DFT results

According to HSE06 hybrid DFT, CoIrCu4In6 (C2/m) (remark: doubtful: the cell and its end members may not have kept one structure) has a mixing enthalpy with respect to P-3m1 CoCu2In3 and P-3m1 IrCu2In3 of -1.025 meV per atom.